Simulation summary

DFT-HSE06 predicts that a neutral iridium monovacancy (V(Ir)) in tetragonal GaIrZr4 (space group I422) (24-site supercell, all Δμ = 0 relative to the elemental phases) (remark: doubtful: it includes the strain energy of another functional's geometry) has a defect formation energy of 2.83 eV.

SevenNet-l3i5 (machine-learned potential) predicts that a neutral nitrogen monovacancy (V(N)) (next to 3 Ta and 3 W) in hexagonal N3Ta2W (space group P-6m2) (24-site supercell, all Δμ = 0 relative to the elemental phases) has a defect formation energy of 1.92 eV.

PET-OMat-S (machine-learned potential) gives a neutral Zn-on-Fe antisite in Fe2ZnAl (space group P4/mmm) (32-atom cell, from the pure elements) a defect formation energy of 0.35 eV.

DFT-HSE06 gives a neutral manganese monovacancy (v(Mn)) in orthorhombic MnTaV (space group Imma) (36-site supercell, all Δμ = 0 relative to the elemental phases) (remark: doubtful: it includes the strain energy of another functional's geometry) a defect formation energy of 1.76 eV.

DFT (LDA) predicts that a neutral H interstitial in TiNb2Cu (space group P4mm) (32-atom cell, from the pure elements) (remark: doubtful: it includes the strain energy of another functional's geometry) has a defect formation energy of -0.72 eV.

DFT-PBEsol gives a neutral phosphorus monovacancy (V(P)) (site 3 of 4) in monoclinic BGa3In4P8 (space group P2) (32-site supercell, all Δμ = 0 relative to the elemental phases) a defect formation energy of 2.08 eV.

DFT-r2SCAN predicts that a neutral gallium monovacancy (V(Ga)) in orthorhombic CsGaH4 (space group Pnma) (48-site supercell, all Δμ = 0 relative to the elemental phases) has a defect formation energy of 2.21 eV.

MACE-MPA-0 (machine-learned potential) predicts that a neutral Rh-on-Co antisite in CaRhCoP2 (space group I-4m2) (25-atom cell, from the pure elements) has a defect formation energy of -0.40 eV.